compound & symmetry & method & remark & TO phonon at Γ [cm⁻¹] & lab value \\
\hline
tausonite (strontium titanium oxide) & - & BEEF-vdW & the highest polar mode's & 504 & - \\
LiH (lithium hydride) & Fm-3m & BEEF-vdW & - & 550 & zone-centre TO phonon 584 cm⁻¹ (table mostly at 300 K) \\
ZnTe (zinc telluride) & F-43m & r2SCANh & - & 177 & zone-centre TO phonon 177 cm⁻¹ (zincblende, bulk sample) \\
olivine lithium nickel phosphate & - & B3LYP & the highest polar mode's & 1135 & - \\